Calculated properties

PBEsol run on Hf3ZrO8 (space group Pmm2), -1.5% biaxial strain in the (010) plane (remark: doubtful) finished: mean electron effective mass = 0.92 m_e
r2SCAN+D3(BJ) run on NbOCl3 (space group P42/mnm, #136), under an applied pressure of 3 GPa finished: mean electron effective mass = 1.02 m_e
GLLB-SC run on ScIn2GaN4 (space group P3m1), -2.4% biaxial strain in the (0001) plane finished: mean electron effective mass = 0.19 m_e
PBE run on YNbO4 (space group P21/c), +2.4% uniaxial strain along [001], other dimensions held (remark: doubtful: the differences between the cells may be largely numerical noise or rounding) finished: mean electron effective mass = 0.72 m_e
PBEsol run on Zn7SSe6 (space group Imm2) finished: mean electron effective mass = 0.10 m_e
PBEsol run on Ga4Al4As7Sb (space group Pm), -3% uniaxial strain along [001], other dimensions held finished: mean electron effective mass = 0.07 m_e
GFN1-xTB (tight binding) run on SnSi5C6 (space group C2, #5), +2.4% equibiaxial strain in (100), other strain components zero (remark: doubtful) finished: mean electron effective mass = 0.45 m_e
PBEsol run on HfSn3O8 (space group C2/m, #12), (001) plane strained biaxially by +1.6% finished: mean electron effective mass = 0.26 m_e
r2SCAN run on cubic AlLaO3 (space group Pm-3m, #221) finished: mean electron effective mass = 0.56 m_e
AM05 run on RbH (space group Fm-3m, #225), in the KH lattice finished: mean electron effective mass = 0.44 m_e
PBEsol run on corundum-type Rh2O3, (0001) plane strained biaxially by +2% finished: mean electron effective mass = 2.09 m_e
PBE run on ScAlO3 (space group R32, #155) finished: mean electron effective mass = 1.89 m_e
PBEsol run on Pb5STe4 (space group I4/mmm, #139), (001) plane strained biaxially by +2% finished: mean electron effective mass = 0.17 m_e
PBE+D3(BJ) run on Hf3S4Se2 (space group Cm, #8), (010) plane strained biaxially by -1% finished: mean electron effective mass = 0.49 m_e
GLLB-SC run on trigonal Se (space group P3121), +2% uniaxial strain along [11-20], other dimensions held finished: mean electron effective mass = 0.25 m_e
r2SCAN run on SnGeS3Se (space group P1), +3% biaxial strain in the (001) plane, other dimensions held finished: mean electron effective mass = 0.44 m_e